First-principles data

With PBEsol ΔSCF on r2SCAN+rVV10 geometries, we obtain for a Ru atom (bonded to 7 C, and to 3 Ge of the surface) of intact adsorbed Ru(EtCp)2 on bare Ge(100) in the p(2×2) buckled-dimer reconstruction (0.78 nm⁻² coverage) (remark: not checked against measurements; partly dissociated, with a bond stretched by over 18%; less sure for a transition metal in a compound) a core-level Ru 3d5/2 binding-energy shift (relative to Ru bonded to 10 C in gaseous Ru(EtCp)2) of -0.41 eV.
With DFT (r2SCAN), we obtain for Sn migration by the vacancy mechanism in IrAl in Pm-3m (on Al's site, paired with a vacancy of Al) (remark: this method missed its lab check; the ideal crystal is unstable in this method; an upper bound) an E_a for diffusion at constant c_v of 1.82 eV.
With rev-vdW-DF2, we obtain for the band of the C-O stretch of O bonded to C and Ru (the lower in wavenumber of 2 such; one mode per cell) at the reacting site after the step W(CO)6 → W(CO)5* + CO* on pristine Ru(0001) slab (simulation cell of 1.0 nm²) (remark: the product may have lower forms) a mean internuclear distance r of the bonds taking part in the stretch of 1.237 Å.
With DFT (r2SCAN), we obtain for an O atom (bonded to 3 Ga; to 3 Ga and 1 Zn without the defect; 3.50 Å from the defect) at an O vacancy (charge +2; the missing O was bonded to 3 Ga; nearest metals Ga at 2.5 Å, Ga at 3.3 Å, Zn at 3.3 Å, Zn at 3.4 Å and Ga at 3.5 Å) in amorphous Ga-Zn oxide (Ga:Zn = 2:1) (remark: not checked against measurements; a learned potential made the glass; includes a lasting rearrangement of the glass; without the cell's charged background, about 0.2 eV higher per unit of positive charge; with the core hole its sign may differ) an initial-state ΔBE(O 1s) vs. the O mean in the defect-free film of -0.71 eV and an initial-state contribution to the O 1s binding energy shift, referenced to the same atom with no defect present of -0.21 eV.
Calculations on an O atom (bonded to 1 In and 3 Zn at 1.94 to 2.23 Å) in a-InZnO (In:Zn = 2:1) (undefected host, quenched structure no. 6) with LAK on r2SCAN geometries (remark: such values missed their lab check; a learned potential made the glass) yield a NQCC C_Q for ¹⁷O of -2.16 MHz.
Calculations on the etch step PF3(g) → F (on 3 Sr and 1 Ti) + PF2 (on 1 O and 2 Sr), with the surface's Ti-O, Sr-O and Sr-O parted (PF3 breaking its P-F bond) on tetragonal SrTiO₃(001) exposing a bare SrO surface plane (cell area 1.21 nm²) with ωB97M-V//r2SCAN+rVV10 (remark: not checked against measurements; the path starts from an adduct; the saddle covers only a later part of the step; the saddle covers only part of the step; the saddle may be that of another motion) yield a reverse barrier of 0.33 eV.
Calculations on a Re_Ga center in alpha-gallium nitride (charge +2, spin 1, about C3v symmetry, nucleus: Ga with 4 N at 1.92 to 2.02 Å, 3.25 Å from the atom with the most spin, mean of 6 alike) with DD-PBE0 on HSE06 geometries (remark: the isotropic part lacks core polarization) yield an A_iso(⁶⁹Ga) of 38.6 MHz and an anisotropic part (A∥ − a_iso)/2 of the ⁶⁹Ga hyperfine interaction of 3.39 MHz.
With HSE06-D3(BJ), we obtain for the band of the bend of OH bonded to Hf and Si (one mode per cell) at the reacting site after the step O-H* + HfI4 → O-HfI3* + HI on Q³ α-cristobalite SiO₂(101) surface (4.9 SiOH nm⁻²) (simulation cell of 1.6 nm²) (remark: such values missed their lab check in r2SCAN+rVV10; the product may have lower forms) a band position (harmonic approximation) of 1146 1/cm.
With LAK on r2SCAN geometries, we obtain for crystalline Si₃Ge (P-4m2) with 3.8×10²⁰ cm⁻³ of Te impurities at 3.12% Ge-site occupancy (periodically doped ordered alloy, neutral impurities, r2SCAN cell parameters from before doping, excluding SOC) (remark: not checked against measurements) a ratio of free-electron concentration to dopant concentration of 2.
Calculations on interstitial H in amorphous In-Mg-Zn oxide (In:Mg:Zn = 3:1:2) (charge -1, with H bonded to Zn at 1.66 Å, In at 1.88 Å, and 2.52 Å from the nearest O) with DFT (r2SCAN) (remark: a learned potential made the glass; this method's wavenumbers just missed their lab check) yield a maximum harmonic vibrational wavenumber of H of 1535 1/cm and a Bader charge on H of -0.43 e.
Calculations on polar orthorhombic (Pca21) Hf₀.₂₅Zr₀.₇₅O₂ with Ti on 6.25% of the cation sites (mechanically free, single Zr₂₃Hf₇Ti₂O₆₄ SQS, monodomain, long axis as 1, polarization as 3, sign of P taken from the fluorite reference) with DFT (PBEsol) (remark: not checked against measurements) yield a stiffness matrix element C44 of 81 GPa, a stiffness matrix element C55 of 77 GPa and a stiffness matrix element C66 of 119 GPa.
Calculations on N_O + H near the interface of amorphous Al₂O₃ on amorphous InGaZn₄O₇ (distance from interface 1 into the amorphous InGaZn₄O₇: 2.2 Å) with hybrid DFT (HSE06) (remark: one site in one model; the passivant doesn't stay bonded at the defect; its depth differs with its charge; this method missed its lab check) yield a Fermi-contact term A_iso for N-14, atom of highest spin density, q = +5 of 48.3 MHz.